Q: What does r²SCAN shifted to the HSE06 gap + SOC give for Li2TlAsBr6 (R-3)?
A: The RI at 589 nm (polarization ⊥ c) is 2.34 and the refractive index along the c axis at 589 nm is 2.39.

Task: estimate the r²SCAN+U result for SnV2(P2O7)2 (P1).
Answer: μ_0M_s 0.18 T

Task: estimate the DFT-r2SCAN result for K2CaHgF6 (P21/c).
Answer: energy offset between the first and second valence bands 0.00 eV

Q: What does DFT-r2SCAN give for HfZrNi (Cm)?
A: The density of electronic states at ε_F is 0.91 per eV per atom.

Task: estimate the DFT-HSE06 result for CsVF4 (P2/c).
Answer: largest unsigned sphere-projected magnetic moment among vanadium sites 1.51 Bohr magnetons

Task: estimate the DFT-HSE06 result for Li2Ca(CO3)2 (R-3).
Answer: computed band gap E_g 6.51 eV

Q: What does r²SCAN+rVV10 give for K4Ag3Br10 (I4/mmm)?
A: The wavelength of the reflectance dip is 430 nm and the dip reflectance is 1 %.

Q: What does DFT-r2SCAN give for full-Heusler Pd2TiSn?
A: The L* is 75, the redness (a*) is -5, the CIELAB b* (+ yellow, − blue) is 5 and the chroma in the CIE L*a*b* colour space is 7.

Task: estimate the DFT-r2SCAN result for recoil-free γ-ray resonance absorption by tin-119 in LaMg2Zn2Sn2 (R-3m).
Answer: Sn Mössbauer isomer shift with respect to CaSnO3 or SnO2 1.93 mm/s, Sn Mössbauer ΔE_Q 0.62 mm/s, V_zz at the Sn nucleus -7.48 ×10²¹ V/m² and η_Q(Sn) 0.00

Task: estimate the r²SCAN+rVV10 result for C20H8Br2O2 (P21/c).
Answer: C 2p orbital occupancy per atom 2.7, mean energy of the filled carbon 2p states measured from the valence band edge -5.27 eV, H 1s orbital occupancy per atom 0.7, mean energy of the filled hydrogen 1s states measured from the valence band edge -6.32 eV, O 2p orbital occupancy per atom 4.6 and mean energy of the filled oxygen 2p states measured from the valence band edge -4.02 eV

Task: estimate the DFT-r2SCAN result for Pd2CuIn4 (R-3m).
Answer: ΔH_f -0.31 eV per atom

Q: What does DFT-r2SCAN give for CoCu3Be4 (P4/mmm)?
A: The hyperbolic bandwidth is 0.00 eV and the mean interband ε″ (800–2500 nm) is 41.

Q: What does DFT-r2SCAN give for Ba4Ir (I41/amd)?
A: The NN Ba–Ir separation is 2.99 Å.

Task: estimate the DFT-r2SCAN result for Mg3IrIn3Ge2 (P-62m).
Answer: avg. Bader vol. (Mg) 7.1 Å^3, avg. Bader vol. (Ir) 29.3 Å^3, avg. Bader vol. (In) 22.2 Å^3 and avg. Bader vol. (Ge) 33.3 Å^3

Task: estimate the DFT-r2SCAN result for Sr2H2S (P-3m1).
Answer: ΔH_f -1.36 eV per atom

Q: What does DFT-r2SCAN give for BaAlNbO5 (C2/c)?
A: The E_hull is 56 meV/atom, the cohesion energy is 6.45 eV per atom and the mass density is 4.96 g cm⁻³.